First-principles data

Cu2HgSnTe0.4S3.6 [I-42m], random alloy
functional: r2SCAN+rVV10
mean nearest neighbour distances (Cu–Te): 2.57 Å
mean nearest neighbour distances (Cu–S): 2.30 Å
mean nearest neighbour distances (Hg–Te): 2.75 Å
mean nearest neighbour distances (Hg–S): 2.57 Å
mean nearest neighbour distances (Sn–Te): 2.72 Å
mean nearest neighbour distances (Sn–S): 2.45 Å

Co2Mn0.25Hf0.75Sn [Fm-3m], disordered solid solution
functional: r2SCAN meta-GGA
mean nearest neighbour distances (Co–Mn): 2.64 Å
mean nearest neighbour distances (Co–Hf): 2.68 Å